Simulation summary

Crystal, Space group, Case, Functional, Lowest optical phonon at the zone centre (negative if imaginary) [cm⁻¹]
tetragonal Ga2ScLa, No. 123, [001] axis strained uniaxially by +1%, PET-MAD-S 1.6 (machine-learned potential), 75.91